compound, symmetry, system, theory, density of states within about 0.2 eV of the Fermi energy [states/eV per atom]
rhombohedral Ta₃C₂(112̄0) slab, #166, 9.4 Å thick, r2SCAN, 0.561
tetragonal Ga₃PdSc₄(110) slab, #123, 11.7 Å thick, HSE12, 0.392
orthorhombic InTeS, #63, -, LDA, 0.163
ThPtAl, P-62m, "(10-10) surface, 18.7 Å film", PBEsol, 0.583
Ti3FeN, Cmcm, -, HSE06, 0.307
tetragonal ScBa₂O₄(100) slab, #139, 10.3 Å thick, HSE03, 0.822
MgNbPt2, P4/mmm, "(110) surface, 8.1 Å film", optB88-vdW, 0.751
IrTaTi₂, -, "thin film exposing the (110) face, ~9 Å thick, outermost Ir replaced by Co", PBEsol, 0.959